{"formula": "clean wurtzite ZnO(10-10)", "case": "surface Zn atom (bonded to 3 O, and to N of the adsorbate; 0.2 Å above the adsorbate-free surface's top heavy atom) beside the adsorbed product of the step SiMe3(NMe2) → SiMe3* + NMe2*, coverage 0.75 per nm²", "xc": "PBEsol ΔSCF on r²SCAN+rVV10 geometries", "remark": "its lab check passed, but had no case like this; its calibration, in a metal, may not carry over; the product may have lower forms", "E_B(Zn 2p3/2) (adsorbate-free surface E_vac = 0, calibrated to one experimental line) [eV]": 1026.75}
{"formula": "oxygen vacancy near the SiO2/Si(110) interface", "case": "0.6 Å into the amorphous SiO2 from interface 2, at a site bonded to 2 Si", "xc": "r2SCAN meta-GGA", "remark": "one site in one model; one charge is only metastable; the same calculation in HSE06 missed its lab check", "(+1/0) charge transition level above the Si VBM [eV]": -2.72}
{"formula": "w-ZnO:Mg with Mg at 50% of cation sites", "case": "(0001) film at -1% biaxial strain, one quasi-random Zn24Mg24O48 cell, single domain", "xc": "DFT-LDA", "remark": "the same calculation in r2SCAN+rVV10 missed its lab check", "d33,f (clamped film, out-of-plane) [pm/V]": 6.47}
{"formula": "amorphous Si3N4 surface with 4.3 NH2 and 4.3 NH groups per nm²", "case": "surface Si atom (bonded to 4 N; 3.6 Å below the adsorbate-free surface's top heavy atom) beside intact adsorbed Sn(NMe2)4, coverage 0.86 per nm²", "xc": "HSE06 ΔSCF on r²SCAN+rVV10 geometries", "remark": "its lab check passed, but had no case like this; one small patch, and a learned potential made the glass; the surface is metastable, as it has a lower form; partly dissociated, with a bond stretched by over 18%; a bond of the surface opens", "E_B(Si 2p3/2) (adsorbate-free surface E_vac = 0, calibrated to one experimental line) [eV]": 105.31, "Si 2p3/2 binding energy shift relative to the substrate peak [eV]": 0.05}
{"formula": "gas-phase reaction Nb(NMe2)5 + HF → NbF(NMe2)4 + HNMe2", "xc": "transition-state theory on PBE0-D3(BJ)", "remark": "not checked against measurements; the reactants first form a complex; the barrier from the reactants' complex may be much higher; at the collision or kT/h limit", "log10 of the rate per molecule in s⁻¹ at a co-reactant partial pressure of 100 Pa and 300 °C": 6.9}
{"formula": "amorphous GaZnO_x (Ga/Zn = 5/1)", "case": "O atom (bonded to 3 Ga; 3.55 Å from the defect) at interstitial H (charge +1; as a hydroxyl; nearest metals Ga at 2.4 Å, Zn at 2.4 Å, Ga at 2.6 Å, Ga at 3.1 Å and Ga at 3.2 Å)", "xc": "r2SCAN meta-GGA", "remark": "such values missed their lab check; a learned potential made the glass", "C_Q (e²qQ/h) of ¹⁷O [MHz]": 6.00, "quadrupolar asymmetry parameter η_Q": 0.42}
{"formula": "magnesia", "case": "substitutional Sb impurity at the Mg site, charge +3, no free-carrier scattering, 1e20 defects/cm³, 300 K, relaxation-time approximation", "xc": "r²SCAN + T-matrix and Boltzmann transport", "remark": "this method missed its lab check on dopants that give free carriers; the defect's scattering is probably a little low", "50% accumulation frequency of the lattice thermal conductivity [THz]": 6.1, "phonon MFP Λ at κ_cum/κ_L = 50% [nm]": 24}
{"formula": "Ruddlesden-Popper-type Sr2TiO4 with tin substituting for 2 of the titanium atoms in 4 formula units", "case": "lowest arrangement found, stress-free, space group P21/c, the ideal Ruddlesden-Popper cell's axes a ≤ b, single domain at 0 K and fixed strain", "xc": "DFT-LDA", "remark": "the same calculation in r2SCAN+rVV10 missed its lab check", "lowest principal static dielectric constant": 15.8, "middle principal value of the diagonalised static permittivity tensor": 25.3, "maximum principal static relative permittivity": 26.4}
{"formula": "In4AsP3", "sg": "P-43m", "case": "F on P's site, an ordered alloy, with the pure elements as reservoirs", "xc": "HSE06 hybrid DFT", "remark": "not checked against measurements", "defect formation energy E^f for a mid-gap Fermi level [eV]": -1.56, "thermodynamically stable charge state at E_F = E_VBM + E_g/2 [e]": 0.00, "formation energy E_f of the defect with charge +2 for a Fermi level at the top of the valence band [eV]": -2.66, "formation energy E_f of the defect with charge 0 for a Fermi level at the top of the valence band [eV]": -1.56}
{"formula": "reaction Ru(C2H5)(Cp)* → Ru(Cp)* + C2H5* on Ru(0001)", "xc": "rev-vdW-DF2", "remark": "this method puts whole depositions too far uphill", "ΔE_rxn (species adsorbed separately) [eV]": -0.55}
{"formula": "amorphous SiO2 with 4.1 OH per nm²", "case": "isopropoxodimethylaluminium adsorbed on a full inhibitor layer of bis(dimethylamino)dimethylsilane (bound by SiMe2(NMe2)2 + H* → SiC4H12N* + C2H7N; 2.1 per nm²), less one molecule per cell,, 1.45 nm² cell", "xc": "transition-state theory on optB88-vdW//r²SCAN+rVV10", "remark": "not checked against measurements; one patch of a glass that a learned potential made; the reference layer relaxed to a lower form; the slab has a lower form; with estimated vibrations", "molecular desorption activation energy from the local Arrhenius slope at 250 °C [eV]": 1.63, "decadic logarithm of the molecular desorption rate constant in s⁻¹ at 150 °C": -0.2, "decadic logarithm of the molecular desorption rate constant in s⁻¹ at 250 °C": 3.5, "decadic logarithm of the molecular desorption rate constant in s⁻¹ at 350 °C": 6.0}
{"formula": "amorphous InGaZnO4 (cooled at 270 K/ps)", "case": "O atom (bonded to 1 In and 3 Zn; to 2 In and 2 Zn without the defect; 2.92 Å from the defect) at an O vacancy holding one H (charge -1; as H on metal; the missing O was bonded to 1 In, 1 Ga and 1 Zn; nearest metals Zn at 1.5 Å, Ga at 2.0 Å, In at 2.8 Å, In at 3.2 Å and Ga at 3.3 Å)", "xc": "HSE06 on r²SCAN geometries", "remark": "such values missed their lab check; a learned potential made the glass; it may ionize in a larger cell; metals trap two of the electrons, and in HSE06 such forms are almost never as stable as charge +1", "C_Q (e²qQ/h) of ¹⁷O [MHz]": 3.18}
{"formula": "a-InGaZnO (In:Ga:Zn = 5:1:6)", "case": "In atom (bonded to 5 O; 3.86 Å from the defect) at an O vacancy (charge 0; the missing O was bonded to 1 In and 3 Zn; nearest metals In at 1.5 Å, Zn at 1.8 Å, Zn at 1.9 Å, Zn at 2.6 Å and Zn at 3.0 Å)", "xc": "LAK on r²SCAN geometries", "remark": "such values missed their lab check, which had only other elements; a learned potential made the glass", "¹¹⁵In NMR quadrupolar coupling parameter C_Q [MHz]": 256}
{"formula": "free-standing (110) slab of tetragonal (P42/nmc) ZrO2 with 6 cation layers", "case": "indexed on a 3.6 × 3.6 × 5.2 Å cell, with 2 × (O replaced by NH) on each face per 26 Å² cell", "xc": "r²SCAN+rVV10", "remark": "not checked against measurements; it may have no barrier to the lower form; only metastable", "average Bader charge on the cations of cation plane 1, counting inwards from the surface (mean of the two sides) [e]": 2.53, "average Bader charge on the cations of cation plane 2, counting inwards from the surface (mean of the two sides) [e]": 2.66, "average Bader charge on the cations of cation plane 3, counting inwards from the surface (mean of the two sides) [e]": 2.68}
{"formula": "HfO2:Gd (6.25 cat%) in the monoclinic P21/c phase with compensating V_O on 1.56% of sites", "case": "clamped to the polar phase's (001) plane at +3% biaxial strain, in its own lowest orientation, one quasi-random Hf30Gd2O63 cell", "xc": "r²SCAN+rVV10", "remark": "not checked against measurements", "smallest of the three pseudocubic lattice parameters [Å]": 5.111, "intermediate pseudocubic lattice constant [Å]": 5.187, "longest edge of the pseudocubic cell [Å]": 5.408}
{"formula": "interstitial O near the interface of amorphous Al2O3 on amorphous InGaZnO4", "case": "2.3 Å into the amorphous Al2O3 from interface 1, bonded to 1 Al + 1 In + 1 O at charge +1, bonded to 2 Al + 1 In at charge -2", "xc": "HSE06 hybrid DFT", "remark": "one site in one model", "net spin moment of the cell at charge 0 [μ_B]": 0.00, "distance from the O atom to its nearest bonded neighbour, O, charge state 0 [Å]": 1.489, "IAO charge of the O atom, charge state 0 [e]": -0.45}
{"formula": "monoclinic (P21/c) Hf0.5Zr0.5O2 with Ni on 6.25% of the cation sites and compensating vacancies on 3.12% of the O sites", "case": "stress-free, one quasi-random Hf15Zr15Ni2O62 cell", "xc": "r²SCAN+rVV10", "tr(ε^S)/3 (static, relative)": 17.6, "smallest principal component of the clamped static dielectric tensor": 14.8, "second-largest principal static permittivity at constant strain": 18.5, "greatest principal value of the static relative permittivity tensor at zero strain change": 19.6}
{"formula": "C", "sg": "Fd-3m", "case": "Na on C's site, neutral, 3 unpaired electrons, 1e20 defects/cm³, 300 K, relaxation-time approximation", "xc": "HSE06 (partly with r²SCAN force constants) + T-matrix and Boltzmann transport", "remark": "the same calculation in r2SCAN missed its lab check; leaves out scattering by the defect's spin or reorientation; from a small supercell, whose images affect the defect strongly; rough, as an atom is too loosely held to be harmonic", "50% accumulation frequency of the lattice thermal conductivity [THz]": 10, "phonon MFP Λ at κ_cum/κ_L = 50% [nm]": 300}
{"formula": "beta-Ga2O3", "sg": "C2/m", "case": "interstitial N, in the lowest form on its migration path", "xc": "GGA-PBEsol", "remark": "a rival form or path lies close; not checked against measurements", "V_rel (q = +3, E_F = VBM) [Å³]": 9.5, "relaxation volume in charge state +3 with the Fermi level at the conduction band minimum [Å³]": 31.5}
{"formula": "a-InGaZnO (In:Ga:Zn = 2:1:2)", "case": "Zn atom (bonded to 4 O; 2.31 Å from the defect) at interstitial H (charge -1; as a hydroxyl; nearest metals Zn at 2.3 Å, Zn at 2.4 Å, In at 2.5 Å, In at 2.7 Å and In at 3.3 Å)", "xc": "r2SCAN meta-GGA", "remark": "such values missed their lab check; a learned potential made the glass; metals trap two of the electrons, and in HSE06 such forms are almost never as stable as charge +1; includes a lasting rearrangement of the glass; the sign means little, as η is near 1", "⁶⁷Zn quadrupole coupling C_Q (eQV_zz/h) [MHz]": 21.2, "quadrupolar asymmetry parameter η_Q": 0.94}
{"formula": "RhAl", "sg": "Pm-3m", "case": "Nb on Rh's site at the antiphase boundary on (110), with a shift of 1/2[1-11], after sliding sideways from the ideal structure", "xc": "PBEsol on r²SCAN geometries", "remark": "not checked against measurements; the guest's magnetic state differs between sites; this method finds another magnetic state", "E_seg at the site nearest the fault plane, negative for binding [eV]": -0.709}
{"formula": "aluminum-substituted HfO2 in the ferroelectric o-phase (Pca21) with a cation doping level of 6.25%, a compensating vacancy concentration of 1.56% of O sites and sequential dopant filling of adjacent (001) cation layers", "case": "stress-free, Hf30Al2O63 cell", "xc": "r²SCAN+rVV10", "average Z*_Born(Al) [e]": 3.25, "average Z*_Born(Hf) [e]": 5.16, "average Z*_Born(O) [e]": -2.56}
{"formula": "polar orthorhombic (Pca21) HfO2 with Mg on 3.12% of the cation sites and compensating vacancies on 1.56% of the O sites", "case": "(001) film at +2% biaxial strain, one quasi-random Hf31MgO63 cell, single domain, axis 1 the long one and 3 along the polarization as counted from fluorite", "xc": "r2SCAN meta-GGA", "remark": "not checked against measurements", "C11 [GPa]": 215, "C22 [GPa]": 366, "C33 [GPa]": 364, "C23 [GPa]": 105, "C13 [GPa]": 55, "C12 [GPa]": 59}
{"formula": "4H-carborundum", "case": "substitutional In impurity at the C site, 4H polytype, hexagonal (h) C site, charge -1, no free-carrier scattering, 1e20 defects/cm³", "xc": "PBEsol (partly with r²SCAN force constants) + T-matrix and Boltzmann transport", "remark": "the same calculation in r2SCAN missed its lab check on dopants that give free carriers; the defect's scattering is probably a little low; from a small supercell, whose images affect the defect strongly", "in-plane (⊥ c) lattice thermal conductivity at room temperature [W m⁻¹ K⁻¹]": 135, "lattice thermal conductivity along the c axis at room temperature [W m⁻¹ K⁻¹]": 124}